| Formula | Case | Theory | Remark | Result |
|---|---|---|---|---|
| As DB (AsGaIn back-bonded) near Al2O3/In0.5Ga0.5As(001) with As termination | 1.3 Å into the In0.5Ga0.5As from interface 1, the upper As-terminated (001) face of In0.5Ga0.5As against Al2O3, total charge 0, reaction: As-H + NH3 → As-NH2 + H2 | HISS + transition-state theory with a kT/h prefactor | one path at one site in one model; may include a change elsewhere in the stack; not checked against measurements | log10 kf (kf in s⁻¹, ZPE-corrected) at 125 °C -17.2; log10 kf (kf in s⁻¹, ZPE-corrected) at 400 °C -4.7; log10(k_rev/s⁻¹) with zero-point energy correction at 125 °C -3.0; log10(k_rev/s⁻¹) with zero-point energy correction at 400 °C 3.7 |
| a Ge dangling bond (backed by two Ge and one O) near the interface of HfO2 on Ge(001) | 0.4 Å into the Ge from interface 2, the lower (001) face of Ge against HfO2, total charge 0, reaction: Ge-H → H in one of that atom's back bonds | RPBE + transition-state theory with a kT/h prefactor | one path at one site in one model; not checked against measurements | log10 kf (kf in s⁻¹, ZPE-corrected) at 125 °C -1.7; log10 kf (kf in s⁻¹, ZPE-corrected) at 400 °C 4.5; log10(k_rev/s⁻¹) with zero-point energy correction at 125 °C 6.7; log10(k_rev/s⁻¹) with zero-point energy correction at 400 °C 9.4 |
| an O vacancy near the interface of Al2O3 on Al0.25Ga0.75N(0001) | 1.1 Å into the amorphous Al2O3 from interface 2, the N face, (000-1), of Al0.25Ga0.75N against Al2O3, total charge +2, reaction: among the atoms of H in the O vacancy + H on a nearby anion, a step that breaks Al-O, Al-O, O-Al and O-H and forms O-H | r2SCAN + transition-state theory with a kT/h prefactor | one path at one site in one model; a more direct path may be much lower; not checked against measurements | log10 kf (kf in s⁻¹, ZPE-corrected) at 125 °C -6.2; log10 kf (kf in s⁻¹, ZPE-corrected) at 400 °C 1.9; log10(k_rev/s⁻¹) with zero-point energy correction at 125 °C -10.6; log10(k_rev/s⁻¹) with zero-point energy correction at 400 °C -0.8 |
| trivalent Si center back-bonded to two Si atoms and one O atom near the Si(001)/HfSiO4 interface | 0.7 Å into the Si from interface 1, the upper (001) face of Si against HfSiO4, total charge 0, reaction: Si-H → H in one of that atom's back bonds | HISS + transition-state theory with a kT/h prefactor | one path at one site in one model; the same calculation in HSE06 missed its lab check | log10 kf (kf in s⁻¹, ZPE-corrected) at 125 °C -15.1; log10 kf (kf in s⁻¹, ZPE-corrected) at 400 °C -3.4 |
| a regular Si-N bond near the interface of nitrided SiO2 on Si(001) | 1.5 Å into the amorphous SiO2 from interface 1, total charge 0, reaction: Si-N + NH3 → Si-NH2 + H-N | r2SCAN+rVV10 + transition-state theory with a kT/h prefactor | one path at one site in one model; the bonds that change differ from those named; not checked against measurements | log10 kf (kf in s⁻¹, ZPE-corrected) at 125 °C 3.8; log10 kf (kf in s⁻¹, ZPE-corrected) at 400 °C 7.7; log10(k_rev/s⁻¹) with zero-point energy correction at 125 °C 9.1; log10(k_rev/s⁻¹) with zero-point energy correction at 400 °C 10.9 |
| Si dangling bond backed by three C near the nitrided SiO2/4H-SiC interface on the polar faces | 0.7 Å into the 4H-SiC from interface 1, the Si face, (0001), of 4H-SiC against nitrided SiO2, total charge 0, reaction: Si-H + NH3 → Si-NH2 + H2 | HISS + transition-state theory with a kT/h prefactor | one path at one site in one model; an end point may not be fully relaxed; the path dips below its start; not checked against measurements | log10 kf (kf in s⁻¹, ZPE-corrected) at 125 °C 5.9; log10 kf (kf in s⁻¹, ZPE-corrected) at 400 °C 9.0 |
| Si₂Ge≡Si• centre near the interface of SiO2 on Si0.5Ge0.5(001) pseudomorphically strained to Si | 0.8 Å into the Si0.5Ge0.5 from interface 2, total charge 0, reaction: Si-H + H′2 → Si-H′ + HH′ | HISS + transition-state theory with a kT/h prefactor | one path at one site in one model; the same calculation in HSE06 missed its lab check | log10 kf (kf in s⁻¹, ZPE-corrected) at 125 °C -19.0; log10 kf (kf in s⁻¹, ZPE-corrected) at 400 °C -5.7; log10(k_rev/s⁻¹) with zero-point energy correction at 125 °C -13.9; log10(k_rev/s⁻¹) with zero-point energy correction at 400 °C -2.7 |
| O vacancy near the amorphous La2O3/amorphous SiO2 interface | 1.2 Å into the amorphous SiO2 from interface 1, total charge 0, reaction: Si-Si + H2 → Si-H + H-Si | r2SCAN + transition-state theory with a kT/h prefactor | one path at one site in one model; may include a change elsewhere in the stack; not checked against measurements | log10 kf (kf in s⁻¹, ZPE-corrected) at 125 °C -15.1; log10 kf (kf in s⁻¹, ZPE-corrected) at 400 °C -3.4; log10(k_rev/s⁻¹) with zero-point energy correction at 125 °C -18.1; log10(k_rev/s⁻¹) with zero-point energy correction at 400 °C -5.2 |
| trivalent Si center back-bonded to two Si atoms and one O atom near the Si(001)/HfO2 interface | 0.6 Å into the Si from interface 2, the lower (001) face of Si against HfO2, total charge 0, reaction: Si-H → bare Si + H on a nearby anion | HSE06 + transition-state theory with a kT/h prefactor | one path at one site in one model; this method missed its lab check | log10 kf (kf in s⁻¹, ZPE-corrected) at 125 °C -6.1; log10 kf (kf in s⁻¹, ZPE-corrected) at 400 °C 1.9 |
| unbroken Si-N bond near the Si3N4-on-Si(001) interface | 0.5 Å into the Si from interface 1, total charge 0, reaction: among the atoms of Si-N + HF, a step that breaks F-H and forms Si-F and N-H | HSE06 + transition-state theory with a kT/h prefactor | one path at one site in one model; a more direct path may be much lower; not checked against measurements | log10 kf (kf in s⁻¹, ZPE-corrected) at 125 °C 6.3; log10 kf (kf in s⁻¹, ZPE-corrected) at 400 °C 9.2; log10(k_rev/s⁻¹) with zero-point energy correction at 125 °C 5.3; log10(k_rev/s⁻¹) with zero-point energy correction at 400 °C 8.6 |
| O vacancy near the amorphous Al2O3/β-Ga2O3(-201) interface | 3.3 Å into the β-Ga2O3 from interface 1, total charge +2, reaction: H in the O vacancy + H on a nearby anion → the vacancy + H2 | HSE06 + transition-state theory with a kT/h prefactor | one path at one site in one model; not checked against measurements | log10 kf (kf in s⁻¹, ZPE-corrected) at 125 °C -6.6; log10 kf (kf in s⁻¹, ZPE-corrected) at 400 °C 1.6; log10(k_rev/s⁻¹) with zero-point energy correction at 125 °C 0.7; log10(k_rev/s⁻¹) with zero-point energy correction at 400 °C 5.9 |
| a regular Si-O bond near the interface of SiO2 on GaN(1-100) | 1.3 Å into the amorphous SiO2 from interface 1, total charge 0, reaction: among the atoms of Si-O + a free H atom, a step that forms O-H | HISS + transition-state theory with a kT/h prefactor | one path at one site in one model; a more direct path may be much lower; not checked against measurements | log10 kf (kf in s⁻¹, ZPE-corrected) at 125 °C -4.8; log10 kf (kf in s⁻¹, ZPE-corrected) at 400 °C 2.7 |
| regular oxygen atom near the interface of amorphous Al2O3 on ZnO(11-20) | 5.3 Å into the amorphous Al2O3 from interface 2, total charge +1, reaction: among the atoms of O-H, a step that breaks O-Al, Al-O, Al-O, Al-O and O-H and forms O-H, Al-O, Al-O, Al-O, Al-O and Al-O | HSE06 + transition-state theory with a kT/h prefactor | one path at one site in one model; a more direct path may be much lower; HSE06 and r2SCAN have different tops; not checked against measurements | log10 kf (kf in s⁻¹, ZPE-corrected) at 125 °C -2.4; log10 kf (kf in s⁻¹, ZPE-corrected) at 400 °C 4.1 |
| a Ge dangling bond (backed by two Ge and one O) near the interface of GeO2 on Ge(001) | 0.9 Å into the Ge from interface 1, total charge 0, reaction: among the atoms of Ge-Cl + H2O, a step that breaks Ge-Cl and O-H and forms Ge-O, Ge-Cl, Ge-O and O-H | r2SCAN + transition-state theory with a kT/h prefactor | one path at one site in one model; a more direct path may be much lower; may include a change elsewhere in the stack; more than one step, with one saddle converged; not checked against measurements | log10 kf (kf in s⁻¹, ZPE-corrected) at 125 °C 5.7; log10 kf (kf in s⁻¹, ZPE-corrected) at 400 °C 8.9; log10(k_rev/s⁻¹) with zero-point energy correction at 125 °C 2.8; log10(k_rev/s⁻¹) with zero-point energy correction at 400 °C 7.1 |
| an N vacancy near the interface of Si3N4 on the polar faces of Al0.25Ga0.75N | 1.8 Å into the amorphous Si3N4 from interface 2, the N face, (000-1), of Al0.25Ga0.75N against Si3N4, total charge +2, reaction: H in the N vacancy → the vacancy + H on a nearby anion | HSE06 + transition-state theory with a kT/h prefactor | one path at one site in one model; not checked against measurements | log10 kf (kf in s⁻¹, ZPE-corrected) at 125 °C -25.8; log10 kf (kf in s⁻¹, ZPE-corrected) at 400 °C -9.7; log10(k_rev/s⁻¹) with zero-point energy correction at 125 °C -2.2; log10(k_rev/s⁻¹) with zero-point energy correction at 400 °C 4.2 |
| pristine Ga-O bond near the interface of non-crystalline SiO2 on β-Ga2O3(-201) | 0.0 Å into the β-Ga2O3 from interface 1, total charge 0, reaction: Ga-O + NH3 → Ga-NH2 + H-O | r2SCAN+rVV10 + transition-state theory with a kT/h prefactor | one path at one site in one model; not checked against measurements | log10 kf (kf in s⁻¹, ZPE-corrected) at 125 °C 4.2; log10 kf (kf in s⁻¹, ZPE-corrected) at 400 °C 8.0; log10(k_rev/s⁻¹) with zero-point energy correction at 125 °C 8.4; log10(k_rev/s⁻¹) with zero-point energy correction at 400 °C 10.5 |
| SiO2/Si0.75Ge0.25(110) strained to Si | Si dangling bond (backed by three Si, a centre of the Pb family) near the interface, 0.9 Å into the Si0.75Ge0.25 from interface 1, total charge -1, reaction: Si-H + H in a bond of the channel → bare Si + H2 | HSE06 + transition-state theory with a kT/h prefactor | one path at one site in one model; the bonds that change differ from those named; this method missed its lab check | log10 kf (kf in s⁻¹, ZPE-corrected) at 125 °C 4.8; log10 kf (kf in s⁻¹, ZPE-corrected) at 400 °C 8.4; log10(k_rev/s⁻¹) with zero-point energy correction at 125 °C 2.1; log10(k_rev/s⁻¹) with zero-point energy correction at 400 °C 6.8 |
| silicon dangling bond back-bonded to three silicon atoms near the interface of Al2O3 with Si(001) | 0.5 Å into the Si from interface 2, the lower (001) face of Si against Al2O3, total charge 0, reaction: Si-F + H2O → Si-OH + HF | r2SCAN + transition-state theory with a kT/h prefactor | one path at one site in one model; not checked against measurements | log10 kf (kf in s⁻¹, ZPE-corrected) at 125 °C -3.5; log10 kf (kf in s⁻¹, ZPE-corrected) at 400 °C 3.4; log10(k_rev/s⁻¹) with zero-point energy correction at 125 °C 0.5; log10(k_rev/s⁻¹) with zero-point energy correction at 400 °C 5.8 |
| unbroken Si-O bond near the Si4O5N2-on-Si(001) interface | 1.4 Å into the amorphous Si4O5N2 from interface 1, total charge 0, reaction: among the atoms of Si-O + H2O, a step that breaks O-H and forms Si-O and O-H | HSE06 + transition-state theory with a kT/h prefactor | one path at one site in one model; a more direct path may be much lower; an end point may not be fully relaxed; not checked against measurements | log10 kf (kf in s⁻¹, ZPE-corrected) at 125 °C -10.1; log10 kf (kf in s⁻¹, ZPE-corrected) at 400 °C -0.5; log10(k_rev/s⁻¹) with zero-point energy correction at 125 °C 1.5; log10(k_rev/s⁻¹) with zero-point energy correction at 400 °C 6.4 |